Calculated properties

Q: What does r2SCAN give for SrPdAu2Ge (space group Imm2)?
A: The (ρλ)_max (worst transport axis) is 16.4 ×10⁻¹⁶ Ω m².

Task: estimate the r²SCAN+rVV10 result for TiSe2 (space group R-3m, No. 166).
Answer: (ρλ)_max (worst transport axis) 412 ×10⁻¹⁶ Ω m²

Task: estimate the r2SCAN result for Ti2TaBi (space group P4/mmm, No. 123).
Answer: (ρλ)_max (worst transport axis) 16.3 ×10⁻¹⁶ Ω m²

Q: What does r2SCAN give for MgRh6Si4 (space group P-6m2, No. 187)?
A: The (ρλ)_max (worst transport axis) is 21.5 ×10⁻¹⁶ Ω m².

Q: What does r2SCAN give for Ca3Ga3Si (space group C2/m)?
A: The (ρλ)_max (worst transport axis) is 54.4 ×10⁻¹⁶ Ω m².

Task: estimate the r2SCAN result for CaCo2Ga2 (space group P4/nmm, No. 129).
Answer: (ρλ)_max (worst transport axis) 87.0 ×10⁻¹⁶ Ω m²

Task: estimate the r2SCAN result for PtCuAu2 (space group P4/mmm, No. 123).
Answer: (ρλ)_max (worst transport axis) 9.19 ×10⁻¹⁶ Ω m²

Q: What does r2SCAN give for YbZnF4 (space group P2_1/c, No. 14)?
A: The (ρλ)_max (worst transport axis) is 661 ×10⁻¹⁶ Ω m².

Q: What does r2SCAN give for Y3PtSe2 (space group Fddd, No. 70)?
A: The (ρλ)_max (worst transport axis) is 47.9 ×10⁻¹⁶ Ω m².

Task: estimate the r2SCAN result for Ta3W (space group P2/m, No. 10).
Answer: (ρλ)_max (worst transport axis) 7.05 ×10⁻¹⁶ Ω m²

Task: estimate the r2SCAN result for SrPd3Al2 (space group Cmcm, No. 63).
Answer: (ρλ)_max (worst transport axis) 28.7 ×10⁻¹⁶ Ω m²

Q: What does r2SCAN give for La3Sn2 (space group P4/mbm, No. 127)?
A: The (ρλ)_max (worst transport axis) is 82.4 ×10⁻¹⁶ Ω m² and the current spin polarization is 31 %.

Q: What does r²SCAN+rVV10 give for Ba2CuTe2F2 (space group P-4m2, No. 115)?
A: The (ρλ)_max (worst transport axis) is 454 ×10⁻¹⁶ Ω m².

Task: estimate the r2SCAN result for CuSnAs2 (space group I-42d, No. 122).
Answer: (ρλ)_max (worst transport axis) 16.4 ×10⁻¹⁶ Ω m²

Task: estimate the r2SCAN result for WMoNi4 (space group Pmmm).
Answer: (ρλ)_max (worst transport axis) 15.9 ×10⁻¹⁶ Ω m²

Task: estimate the r2SCAN result for CuAg14In (space group Amm2, No. 38).
Answer: (ρλ)_max (worst transport axis) 11.8 ×10⁻¹⁶ Ω m²